Computed values

Formula  Symmetry  System  Functional  Result
Li-Au compound Li3Au  No. 225  uniaxial strain ε = -3% along [001]  r²SCAN  density 5.921 g/cm^3; average nearest-neighbour interatomic distance 2.708 Å; shortest Li nearest-neighbour distance 2.708 Å; longest center-to-vertex distance in the Li coordination polyhedron 2.708 Å; avg. transverse strain εT 1.411 %
Ti3ZrN4  P-6m2  -  PBEsol  density 6.083 g/cm^3; average nearest-neighbour interatomic distance 2.139 Å; cell length a 2.978 Å; unit cell dimension c 10.33 Å; average of the 6 shortest interatomic distances from the Ti site 2.128 Å